Simulation summary

(110)-oriented tetragonal CoPtCu surface (space group P4mm), 3.8 Å thick film by r²SCAN → net magnetization 0.78 μB/atom